SnTa2O5Cl2 [I4/mmm] by r2SCAN+rVV10 => G 40.4 GPa, E-modulus 97.6 GPa